At the HSE06 + SOC level, negative charge carriers (e⁻) in PdP2O6 (C2/c, #15) shows a maximum PF/τ at 300 K of 7.9 ×10¹⁰ W/(m K² s), a maximum PF/τ at 600 K of 10 ×10¹⁰ W/(m K² s) and a maximum PF/τ at 900 K of 8.8 ×10¹⁰ W/(m K² s).
According to r2SCAN+U and HSE06, RbFe(HPO3)2 (P63mc, #186) (remark: signs depend on the cell's orientation) has a piezoelectric matrix element d15 (strain-charge form) of 11.2 pC/N, a piezoelectric matrix element d31 (strain-charge form) of -0.7 pC/N and a piezoelectric matrix element d33 (strain-charge form) of 7.8 pC/N.
At the r2SCAN + SOC level, the barium bismuth oxide Ba5Bi2O2 (P4/mmm, #123) (remark: The undoped crystal's own electrons and holes change the coefficient by 10 μV/K or more up to 10¹⁸ per cm³ at 300 K, up to 10¹⁹ at 600 K and up to 10¹⁹ at 900 K, and the second set's often at heavier doping and lower temperature too. Those values hang on the gap, and on giving electrons and holes the same relaxation time. r2SCAN usually makes a gap too narrow. HSE06 gives these bands a gap of 0.16 eV) shows a thermopower of the undoped material at 300 K assuming DOS-proportional scattering of 44 μV K⁻¹, a thermopower of the undoped material at 600 K assuming DOS-proportional scattering of 36 μV K⁻¹ and a thermopower of the undoped material at 900 K assuming DOS-proportional scattering of 23 μV K⁻¹.
At the HSE06 level, Sn2TeSe6 (C2/m, #12) shows an ε∞ of 11.7, a refraction index of 3.42, a birefringence Δn of 1.015, a reflectance in the transparent region below the gap of 0.299 and an optical polarizability of 45.2 Å³ per formula unit.